Task: estimate the r2SCAN meta-GGA result for MgPd(SO4)2 (space group #14) (remark: without LO-TO splitting).
Answer: highest zone-center phonon 1306 cm⁻¹

Task: estimate the r2SCAN+U+V (U and V by linear response) result for Mn3As2 (space group #164) (element: Mn).
Answer: band gap by r2SCAN+U+V 1.02 eV